Simulation summary

| Crystal | Case | Theory | Remark | Result |
|---|---|---|---|---|
| W substituting for Ga, with H added, near the a-SiO₂/a-InGaZnO₄ interface | 2.7 Å into the amorphous InGaZnO4 from interface 1 | r²SCAN | one site in one model; includes a wider rearrangement of the stack; an unsure charge correction; the passivant doesn't stay bonded at the defect; its depth differs with its charge; not checked against measurements | DFT reaction energy of passivation against H₂ molecules, E_F at mid-gap in amorphous InGaZnO₄ (negative values exothermic) -1.39 eV |
| near-interfacial V_O defect with one H atom added, a-Al₂O₃ on a-InGaZnO₄ | 0.2 Å into the amorphous InGaZnO4 from interface 1 | HISS | one site in one model; a lower structure may be missing; the passivant doesn't stay bonded at the defect; its depth differs with its charge; not checked against measurements | DFT reaction energy of passivation against H₂ molecules, E_F at mid-gap in amorphous InGaZnO₄ (negative values exothermic) -1.99 eV |
| O dangling bond (backed by one Si) with added H near the interface of SiO2 on Si(001) (model 4) | 7.4 Å into the amorphous SiO2 from interface 1 | r²SCAN | one site in one model; a lower structure may be missing; the same calculation in HSE06 missed its lab check | defect passivation energy with chemical potentials set by H₂ molecules (Fermi energy at Si midgap, negative if exothermic) -2.50 eV |
| Ga vacancy containing 3 extra H near the interface of an amorphous Al₂O₃ film on amorphous InGa₃Zn₂O₈ | 2.2 Å into the amorphous InGa3Zn2O8 from interface 1 | HSE06 | one site in one model; includes a wider rearrangement of the stack; not checked against measurements | DFT reaction energy of passivation against H₂ molecules, E_F at mid-gap in amorphous InGa₃Zn₂O₈ (negative values exothermic) -6.44 eV |